MoSi2 (I4/mmm), Cu on Si's site by PBEsol on r2SCAN geometries (remark: not checked against measurements; may not be converged with the cell's size) -> defect formation energy of dissolved Cu, chemical potentials fixed by bulk Cu and bulk Si 1.52 eV
CW2 (P-31m, trigonal), cobalt substituting for carbon (Co(C)), lowest-energy inequivalent site by PBEsol on r2SCAN geometries (remark: not checked against measurements) -> solution energy of Co relative to bulk Co and diamond 3.49 eV
CTa2 (P-3m1, trigonal), tungsten substituting for tantalum (W(Ta)) by RPBE on r2SCAN geometries (remark: not checked against measurements) -> defect formation energy of dissolved W, chemical potentials fixed by bulk W and bulk Ta 0.82 eV
NTa2 (P-31m, trigonal), copper substituting for tantalum (Cu(Ta)) by PBEsol on r2SCAN geometries (remark: not checked against measurements) -> defect formation energy of dissolved Cu, chemical potentials fixed by bulk Cu and bulk Ta 2.59 eV
Ni2Si (Pnma, orthorhombic), fluorine trapped by the silicon vacancy, fluorine absorbed from gaseous F2 at a site bordered by 10 Ni, counting the cost of creating the vacancy by moving one Si to its elemental phase by PBEsol on rescaled r2SCAN geometries (remark: not checked against measurements) -> E_sol (no ZPE) 1.50 eV, ΔE_sol (with r2SCAN ZPE correction) 1.49 eV
a-SiOCN (11 at.% H, Si40O40N18C10H14 supercell), one HF molecule, at the minimum-energy site of one simulation cell, centre 1.89 Å from the closest atom of the guest-free glass, closest contact H···O = 1.56 Å by PBE0-D3(BJ) on r2SCAN+rVV10 geometries (remark: not checked against measurements; the glass is a bond-switching model; for the intact gas, which may also react with the glass) -> binding energy of the dissolved species in the host (free gas as zero, negative if bound) -0.68 eV
interstitially incorporated Cu in amorphous GeS2, charge +1, Fermi level at the gap centre, ⟨lowest-energy site⟩ averaged over the simulation cells by DD-PBE0 on r2SCAN geometries (remark: not checked against measurements; a learned potential made the glass; the guest binds to a flaw of the glass in some cells) -> solution energy referenced to the isolated Cu atom -3.12 eV
interstitial In atom in a-SiOₓ (x = 1.5), charge state 0, ground-state site in each structural model, averaged over models by DD-PBE0 on r2SCAN geometries (remark: not checked against measurements; the glass is a bond-switching model) -> solution energy referenced to the isolated In atom -0.36 eV
NTi2 (P4_2/mnm, tetragonal), carbon trapped by the nitrogen vacancy, C–Ti coordination number 6, E_f(V_N) included, reference states: diamond and elemental N by r²SCAN (remark: not checked against measurements) -> E_sol (no ZPE) 1.92 eV
interstitially incorporated Al in amorphous Na2Si2O5, charge state 0, ground-state site in each structural model, averaged over models by r2SCAN+rVV10 on r2SCAN geometries (remark: not checked against measurements; a learned potential made the glass; charge or spin leaves the guest in some cells) -> solution energy with bulk aluminum as the reference state 0.30 eV, solution energy referenced to the isolated Al atom -3.44 eV
an extra Mo atom in amorphous La2O3, charge +5, Fermi level at mid-gap, mean over cells' lowest sites by DD-PBE0 on r2SCAN geometries (remark: not checked against measurements; a learned potential made the glass; the glass settled further in some cells; this method may prefer other sites) -> solution energy referenced to the isolated Mo atom -6.13 eV
an extra Al atom in organosilicate glass (SiCOH) with one methyl group to three Si, charge 0, mean over cells' lowest sites by r2SCAN+rVV10 on r2SCAN geometries (remark: not checked against measurements; the glass is a bond-switching model) -> solution energy with bulk aluminum as the reference state 2.03 eV, solution energy referenced to the isolated Al atom -1.71 eV
OSG network (SiCOH) of composition Si30C10O55H30 with a third as many CH3 groups as silicon atoms, one Xe atom, at the minimum-energy site of one simulation cell, centre 3.11 Å from the closest atom of the guest-free glass, closest contact Xe···H = 3.24 Å by r2SCAN+rVV10 (remark: not checked against measurements; the glass is a bond-switching model) -> binding energy of the dissolved species in the host (free gas as zero, negative if bound) -0.40 eV, E_sol(with ZPE) − E_sol(without ZPE) 0.01 eV
Si2W (I4/mmm, tetragonal), aluminum substituting for tungsten (Al(W)), chemical-potential range limited by precipitation of the pure elements or by vacancies forming spontaneously, without other compounds as competing phases by optB86b-vdW on r2SCAN geometries (remark: not checked against measurements; may not be converged with the cell's size) -> defect formation energy of dissolved Al, W-rich chemical potentials, bulk Al reference 3.14 eV, defect formation energy of dissolved Al, Si-rich chemical potentials, bulk Al reference 2.22 eV
interstitially incorporated Mo in amorphous SiO2, charge +2, Fermi level at the gap centre, ⟨lowest-energy site⟩ averaged over the simulation cells by DD-PBE0 on r2SCAN geometries (remark: not checked against measurements; a learned potential made the glass) -> solution energy referenced to the isolated Mo atom -1.69 eV
NNb (P-6m2, hexagonal), copper substituting for niobium (Cu(Nb)), chemical-potential range limited by precipitation of the pure elements or by vacancies forming spontaneously, without other compounds as competing phases by optB86b-vdW on r2SCAN geometries (remark: not checked against measurements) -> defect formation energy of dissolved Cu, Nb-rich chemical potentials, bulk Cu reference 3.98 eV, defect formation energy of dissolved Cu, N-rich chemical potentials, bulk Cu reference 1.31 eV
interstitially incorporated Si in amorphous W2N, largest-void insertion with ionic relaxation, mean of the per-site values by r²SCAN (remark: not checked against measurements; a learned potential made the glass; the glass settled further at some sites) -> solution energy with bulk silicon as the reference state 0.30 eV
an extra Mo atom in amorphous HfSiO4, charge +4, Fermi level at mid-gap, mean over cells' lowest sites by HSE06 on r2SCAN geometries (remark: not checked against measurements; a learned potential made the glass) -> solution energy referenced to the isolated Mo atom -2.47 eV
a-Si4O5N2, one CO molecule, at the minimum-energy site of one simulation cell, centre 2.86 Å from the closest atom of the guest-free glass, closest contact C···O = 2.70 Å by r2SCAN on r2SCAN+rVV10 geometries (remark: not checked against measurements; a learned potential made the glass; for the intact gas, which may also react with the glass) -> binding energy of the dissolved species in the host (free gas as zero, negative if bound) 0.13 eV
an extra Co atom in hydrogenated amorphous silicon nitride (SiN:H) with 20% H, charge +3, Fermi level at mid-gap, mean over cells' lowest sites by r²SCAN (remark: not checked against measurements; the glass is a bond-switching model; charge or spin leaves the guest in some cells; an electronic state is unsure) -> solution energy with bulk cobalt as the reference state 5.88 eV, solution energy referenced to the isolated Co atom 1.25 eV
Si2Ta (P6_222, hexagonal), tungsten substituting for silicon (W(Si)), chemical-potential range limited by precipitation of the pure elements or by vacancies forming spontaneously, without other compounds as competing phases by PBEsol on r2SCAN geometries (remark: not checked against measurements) -> defect formation energy of dissolved W, Ta-rich chemical potentials, bulk W reference 1.85 eV, defect formation energy of dissolved W, Si-rich chemical potentials, bulk W reference 2.72 eV
interstitially incorporated Nb in amorphous Ti42C17N41, largest-void insertion with ionic relaxation, mean of the per-site values by r²SCAN (remark: not checked against measurements; a learned potential made the glass) -> solution energy with bulk niobium as the reference state -0.94 eV
RhSi (Pnma, orthorhombic), boron trapped by the rhodium vacancy, B with 3 Si and 2 Rh neighbors, incl. vacancy formation, μ_B from B2H6 with H2 released, μ_Rh from pure Rh by r2SCAN+rVV10 on rescaled r2SCAN geometries (remark: not checked against measurements) -> E_sol (no ZPE) 3.88 eV, ΔE_sol (with r2SCAN ZPE correction) 3.53 eV
CW (P-6m2, hexagonal), ruthenium substituting for carbon (Ru(C)) by optB86b-vdW on r2SCAN geometries (remark: not checked against measurements) -> solution energy of Ru relative to bulk Ru and diamond 7.79 eV